According to HSE06, Ni<sub>5</sub>Cu (P-6m2, hexagonal) has an electronic density of states near the Fermi level (within about 0.2 eV) of 0.295 states/eV per atom, a near-E<sub>F</sub> spin polarization of -24.56 % and a maximum local spin moment of 1.059 Bohr magnetons. At the PBEsol level, Cr4VN3 (P63/mmc) shows a mean atomic volume of 9.6 A^3/atom. According to M08-HX, Sr<sub>2</sub>NbN<sub>3</sub> (C2/c, monoclinic) has a calculated minimum direct band gap of 5.743 eV. Experiment gives NaNCO (F5_1 type, R3m) at ambient pressure a density of 1.937 g/cm³. Experiment gives NaNCO (R3m) at ambient pressure a = 3.576, c = 15.1 Å. According to PBEsol, NaNCO (R3m, rhombohedral) (under 8 GPa pressure) has a unit-cell edge length a of 3.265 Å, a unit-cell parameter c of 15.08 Å, a density ρ of 2.326 g/cc, an average nearest-neighbour interatomic distance of 1.471 Å, a shortest center-to-vertex distance in the C coordination polyhedron of 1.183 Å and a longest C–X distance (X = first-shell neighbor) of 1.224 Å. At the SevenNet-l3i5 (machine-learned potential) level, PbGe4S2Te3 (Cm) shows a mean atomic volume of 27.1 A^3/atom. According to r2SCAN, AsGaCl<sub>6</sub> (R-3, rhombohedral) has an elastic modulus C<sub>33</sub> of 81.88 GPa, an elastic modulus C<sub>44</sub> of 33.51 GPa, an isotropic Poisson ratio (VRH) of 0.214, an isotropic aggregate V<sub>P</sub> of 4.606 km/s, a polycrystalline transverse sound velocity of 2.777 km/s and a Debye temperature Θ<sub>D</sub> from the average sound velocity of 323.5 K. According to PET-OMat-S (machine-learned potential), ScNi3Ga2 (P63/mmc) (-1% uniaxial strain along [0001]) has a mean atomic volume of 13.7 A^3/atom. At the HSE12s level, NiPtBi<sub>3</sub> (P2<sub>1</sub>/m, monoclinic) (+0.75% [001] uniaxial strain) shows an electronic density of states near the Fermi level (within about 0.2 eV) of 0.416 states/eV per atom. At the N12 level, Fe<sub>3</sub>CoS<sub>6</sub> (R-3, rhombohedral) shows an electronic density of states near the Fermi level (within about 0.2 eV) of 0.959 states/eV per atom, a near-E<sub>F</sub> spin polarization of -52.32 % and a maximum local spin moment of 0.645 Bohr magnetons. At the PBEsol level, MgV<sub>2</sub>S<sub>4</sub> (Fd-3m, cubic) (parallel spin configuration) shows a mean atomic volume of 18.5 A^3/atom. According to PBE0, Sr2Ca2SiGe (Imma) (+3% biaxial strain in the (001) plane) has a calculated minimum direct band gap of 1.843 eV. According to rev-vdW-DF2, HfSe<sub>3</sub> (P2<sub>1</sub>/m, monoclinic) (under biaxial strain of -3% in the (001) plane) has a mean atomic volume of 22.3 A^3/atom.